Computed values

| compound | symmetry | system | method | result |
|---|---|---|---|---|
| SrMgAu2Si2 | P-3m1 | constrained to the SrMgCu2Si2 lattice | PBEsol | DOS near EF (about ±0.2 eV) 0.343 states/eV per atom |
| Li2AcAlSe3S | Cm | - | HSE06 | calculated VBM–CBM gap 3.09 eV |
| GaAl4N2As3 | R3m | biaxial ε∥ = +1.5%, (0001) plane | LDA | DOS near EF (about ±0.2 eV) 0.052 states/eV per atom; E_strain 4.382 meV per atom; average in-plane stress (tensile positive) 2.699 GPa |
| strontium hexafluoroplumbate(IV) | P312 | - | PET-MAD-S 1.6 (machine-learned potential) | bulk modulus B 21 GPa |
| NbOCl2Br | C2/m | at a pressure of 4 GPa | r2SCAN+D3(BJ) | volume 20.8 Å³ per atom |
| PbCdSn2Se4 | C2/m | biaxial ε∥ = -1.5%, (010) plane | PBEsol | wavenumber of the lowest-lying optical phonon at the Brillouin zone centre (negative if imaginary) 50.80 cm-1 |
| barium zinc oxide | Cmcm | (001) in-plane biaxial strain of -1.5%, no out-of-plane cell relaxation | PBEsol | E_strain 6.933 meV per atom; average in-plane stress (tensile positive) -4.454 GPa |
| WMo2Ta | P4/mmm | - | r²SCAN | formation energy per atom -0.14 eV per atom |